Simulation summary

Compound, Case, Functional, Remark, Result
amorphous In-Ga-Zn oxide (In:Ga:Zn = 1:3:2), "O atom (neighbours Ga at 1.92 Å (which has 4 O), Ga at 1.97 Å (4 O), In at 2.18 Å (5 O); 2.51 Å from the defect) at an O vacancy (charge +2; the missing O was bonded to 1 In and 2 Ga; nearest metals Ga at 2.3 Å, In at 2.3 Å, Ga at 2.8 Å, Ga at 3.2 Å and Ga at 3.2 Å), 1 eV broadening, energy scale calibrated to ZnO's measured peak", r2SCAN with half a core hole, such values missed their lab check; a learned potential made the glass, "E_peak (O K-edge XAS, peak 5 of 5) 543.5 eV"
amorphous In-Ga-Zn oxide (In:Ga:Zn = 2:1:3), "O atom (neighbours Zn at 1.95 Å (which has 4 O), Zn at 1.96 Å (4 O), Ga at 1.98 Å (5 O), Zn at 2.09 Å (5 O)), defect-free, quenched sample 7, 1 eV broadening, energy scale calibrated to ZnO's measured peak", LAK with a full core hole on r2SCAN geometries, such values missed their lab check; a learned potential made the glass, "E_peak (O K-edge XAS, peak 5 of 6) 542.0 eV; E_peak (O K-edge XAS, peak 6 of 6) 543.5 eV"
amorphous Ga-Zn oxide (Ga:Zn = 1:1), "O atom (neighbours Ga at 1.79 Å (which has 4 O), Ga at 1.80 Å (4 O)), defect-free, quenched sample 8, rearranged to a lower form, 1 eV broadening, energy scale calibrated to ZnO's measured peak", LAK with a full core hole on r2SCAN geometries, such values missed their lab check; a learned potential made the glass, "E_peak (O K-edge XAS, peak 5 of 6) 545.0 eV; E_peak (O K-edge XAS, peak 6 of 6) 547.4 eV"
non-crystalline In-Zn oxide of metal composition In:Zn = 2:1, "O atom (neighbours In at 2.07 Å (which has 5 O), In at 2.10 Å (5 O), In at 2.13 Å (5 O); 2.63 Å from the defect) at an O vacancy (charge 0; the missing O was bonded to 3 In and 1 Zn; nearest metals In at 1.6 Å, In at 2.1 Å, In at 2.4 Å, Zn at 2.7 Å and In at 3.7 Å), broadened by 1 eV, energy scale aligned to the experimental peak of ZnO", r2SCAN with half a core hole, such values missed their lab check; a learned potential made the glass; it may ionize in a larger cell, "E_peak (O K-edge XAS, peak 5 of 6) 543.8 eV; E_peak (O K-edge XAS, peak 6 of 6) 546.7 eV"
non-crystalline In-Ga oxide of metal composition In:Ga = 1:2, "O atom (neighbours Ga at 1.88 Å (which has 5 O), In at 2.06 Å (6 O), In at 2.17 Å (6 O); 3.12 Å from the defect) at an O vacancy (charge 0; the missing O was bonded to 3 Ga; nearest metals Ga at 1.5 Å, Ga at 1.5 Å, Ga at 2.4 Å, Ga at 3.0 Å and Ga at 3.0 Å), broadened by 1 eV, energy scale aligned to the experimental peak of ZnO", r2SCAN with a full core hole, such values missed their lab check; a learned potential made the glass, "E_peak (O K-edge XAS, peak 5 of 5) 546.1 eV"
non-crystalline In-Ga oxide of metal composition In:Ga = 1:1, "O atom (neighbours Ga at 1.87 Å (which has 4 O), In at 2.00 Å (4 O), In at 2.25 Å (5 O); 2.16 Å from the defect) at an O vacancy (charge +2; the missing O was bonded to 3 In and 1 Ga; nearest metals In at 2.3 Å, Ga at 2.4 Å, In at 2.6 Å, In at 2.8 Å and In at 3.8 Å), broadened by 1 eV, energy scale aligned to the experimental peak of ZnO", LAK with a full core hole on r2SCAN geometries, such values missed their lab check; a learned potential made the glass, "E_peak (O K-edge XAS, peak 5 of 5) 546.3 eV"